[DD-r2SCANH with spin-orbit coupling] BaAlBO4 (Cm): calculated band-gap energy = 7.87 eV
[r2SCAN, contact part] FeCo3B4 (Pm), element: Fe: Fe contact hyperfine field B_c = 6.3 T